* VCoGe (P63/mmc), -2.4% biaxial strain in the (0001) plane, other dimensions held: AM05 (remark: doubtful: the average over energy may be far from the value at the Fermi level itself, and can even change the other way) DOS near E_F (about ±0.2 eV) 1.004 states/eV per atom
* Nb3Pd2 (I4/mmm), (001)-plane biaxial strain: -3%: optB88-vdW DOS near E_F (about ±0.2 eV) 0.738 states/eV per atom
* TiMoCu (P4/nmm), (100)-plane biaxial strain: +1.5%: LDA DOS near E_F (about ±0.2 eV) 0.551 states/eV per atom
* BaAg2Sn2 (I4/mmm): PBEsol DOS near E_F (about ±0.2 eV) 0.359 states/eV per atom
* HfTaNi6 (P-6m2): PBEsol DOS near E_F (about ±0.2 eV) 0.466 states/eV per atom, Voigt–Reuss–Hill shear modulus 94.53 GPa, E_VRH 248.8 GPa, elastic constant C11 378.2 GPa, elastic constant C12 157.9 GPa, elastic constant C13 139.3 GPa
* Au3InSb2 (I4/mmm), [100], [001] shear strain component = +5.4%: r2SCAN+D4 DOS near E_F (about ±0.2 eV) 0.395 states/eV per atom
* La2Ni2GeSi (P-6m2): PBEsol+U DOS near E_F (about ±0.2 eV) 1.000 states/eV per atom
* Nb2V3Fe (R-3m): HSE06 (remark: doubtful: the k-mesh, or the interpolation on it, may be too coarse) DOS near E_F (about ±0.2 eV) 0.461 states/eV per atom